At the optPBE-vdW level, FeNi4PdSb [P4/mmm] (on the lattice of FePt4PdSb) shows a calculated VBM–CBM gap of 0.0 eV.

At the B1WC level, NaHfPO<sub>5</sub> [C2/c, no. 15] shows a calculated VBM–CBM gap of 6.2 eV.

According to HSE06, Eu<sub>2</sub>H<sub>3</sub>Cl [P-3m1, no. 164] (+2.4% biaxial strain in the (0001) plane, other dimensions held) has a calculated VBM–CBM gap of 1.5 eV.

According to vdW-DF-C09, Pb<sub>4</sub>Ge<sub>7</sub>C<sub>5</sub> [Pm, no. 6] (at 10 GPa) has a calculated VBM–CBM gap of 0.0 eV.

At the PBEsol level, Pu<sub>4</sub>YCo<sub>3</sub> [I4/mcm, no. 140] (remark: doubtful) shows a calculated VBM–CBM gap of 0.0 eV.

At the HSE06 level, La4Cu4O4SSe3 [P4mm] (-0.8% uniaxial strain along [110]) shows a calculated VBM–CBM gap of 2.8 eV.

At the AM05 level, Sc2AsSb [P4/mmm] shows a calculated VBM–CBM gap of 0.0 eV.

At the r2SCANh level, Ag<sub>2</sub>MnSiSe<sub>4</sub> [I-4, no. 82] (on the lattice of Na2MnSiSe4) shows a calculated VBM–CBM gap of 1.5 eV.

At the r²SCAN level, Sc<sub>5</sub>PTe<sub>4</sub> [Immm, no. 71] shows a calculated VBM–CBM gap of 0.0 eV.

At the TASK level, ordered RuAs<sub>1.5</sub>P<sub>0.5</sub> [Pm, no. 6] (-1.2% biaxial strain in the (001) plane) shows a calculated VBM–CBM gap of 0.4 eV.

At the r²SCAN level, ordered In<sub>0.75</sub>Ga<sub>0.25</sub>Sb [I-42m, no. 121] (remark: doubtful: the gap is so narrow that the bands may be crossed or inverted) shows a calculated VBM–CBM gap of 0.1 eV.

At the PBEsol level, AgPtAu6 [I4/mmm] shows a calculated VBM–CBM gap of 0.0 eV.